Simulation summary

Cr₂LaSiGeC (P4mm) by DFT-LDA (remark: doubtful: it includes the strain energy of another functional's geometry) => LaCr₂Si₂C–LaCr₂Ge₂C mixing energy (P4/mmm endmembers as reference) 18.64 meV/atom